Simulation summary

| Compound | Symmetry | System | Functional | Remark | Mean radial shift ⟨Δr⟩ of the defect's first neighbours (negative if inward) [Å] | Displacement d_max of the most displaced host atom [Å] |
|---|---|---|---|---|---|---|
| Ba2Pd6SnP | R-3m, rhombohedral | neutral Pd vacancy (V_Pd), 30-atom host supercell | r2SCAN | - | 0.010 | 0.229 |
| MgCd2S3 | P3m1, trigonal | neutral Cd vacancy (V_Cd) (site 1 of 2), 24-atom host supercell | r2SCAN | - | 0.070 | 0.219 |
| Rh4NiSi2 | R-3m, rhombohedral | neutral Rh vacancy (V_Rh) (5-fold site), 28-atom host supercell | r2SCAN | - | -0.462 | 2.367 |
| Hf2FePtSb2 | I-42d, tetragonal | neutral Fe-on-Sb antisite (Fe_Sb), 24-atom host supercell | r2SCAN | doubtful | -0.058 | 0.079 |
| Sc3Ga2Al3N8 | P3m1, trigonal | neutral Al vacancy (V_Al) (site 3 of 3), 64-atom host supercell | HSE06 | - | 0.249 | 0.272 |
| Ti2SiN | P63/mmc | neutral Ti vacancy, 32-atom cell | r2SCAN | - | 0.052 | 0.110 |
| Sn3PtS4Se4 | P3m1, trigonal | neutral Sn-on-Se antisite (Sn_Se) (site 4 of 4), 48-atom host supercell | rVV10 | - | 0.121 | 0.507 |
| In2GaP2As | Pm, monoclinic | neutral P vacancy (V_P) (site 4 of 4), 24-atom host supercell | r2SCAN | - | -0.131 | 0.251 |
| HfCo6As4 | P-6m2, hexagonal | neutral As vacancy (V_As) (9-fold site), 33-atom host supercell | PBEsol | - | -0.136 | 0.275 |
| Hf12Al3Sn | P4/mmm, tetragonal | neutral Sn-on-Al antisite (Sn_Al) (site 2 of 2), 32-atom host supercell | r2SCAN | - | 0.030 | 0.051 |
| FeNi6Zn | P4/mmm, tetragonal | neutral Ni vacancy (V_Ni) (next to 2 Fe, 8 Ni and 2 Zn), 32-atom host supercell | PBEsol | - | -0.023 | 0.072 |
| Al7As4Sb3 | Imm2, orthorhombic | neutral Al-on-As antisite (Al_As) (site 2 of 2), 28-atom host supercell | r2SCAN | - | 0.088 | 0.178 |